Within LDA, an uncharged 180° domain wall in a CuInP2S6-type monolayer of CuInP2Se6 (at +2% biaxial strain, started between two rows of mobile ions, two walls per 2 cells) (remark: not checked against measurements; the wall may be at a saddle, and functionals differ widely) is found to have a domain wall energy (negative if stripe domains are favored) of 0.01 meV/Å and a maximum polar displacement between domain walls normalized to the single-domain value of 1.
an uncharged 180° domain wall in a CuInP2S6-type monolayer of CuAlP2S6 (started between two rows of mobile ions, two walls per 2 cells) was studied in r²SCAN+rVV10 (remark: not checked against measurements; the wall may be at a saddle, and functionals differ widely), where its domain wall energy (negative if stripe domains are favored) equals -14.15 meV/Å and its maximum polar displacement between domain walls normalized to the single-domain value equals 1.05.
an uncharged 180° domain wall in an SnS-type monolayer of Pb2STe (Pb and S above, Pb and Te below) (started on a row with an upper metal, two walls per 10 cells) was studied in GGA-PBEsol (remark: not checked against measurements; the wall may be at a saddle, and functionals differ widely), where its domain wall energy (negative if stripe domains are favored) equals 16.03 meV/Å, its DW thickness via the steepest gradient between neighboring rows equals 8.2 angstrom and its maximum polar displacement between domain walls normalized to the single-domain value equals 1.04.
an uncharged 180° domain wall in a CuInP2S6-type monolayer of CuScP2Se6 (started between two rows of mobile ions, two walls per 2 cells) was studied in r²SCAN+rVV10 (remark: not checked against measurements; the wall may be at a saddle, and functionals differ widely), where its domain wall energy (negative if stripe domains are favored) equals -9.86 meV/Å and its maximum polar displacement between domain walls normalized to the single-domain value equals 1.09.
Within r²SCAN+rVV10, an uncharged 180° domain wall in an NbOI2-type monolayer of NbOClBr (Cl above, Br below) (started between two pairs of chains, two walls per 4 cells) (remark: not checked against measurements; the wall may be at a saddle, and functionals differ widely) is found to have a domain wall energy (negative if stripe domains are favored) of 0.15 meV/Å, a DW thickness via the steepest gradient between neighboring rows of 3.9 angstrom and a maximum polar displacement between domain walls normalized to the single-domain value of 1.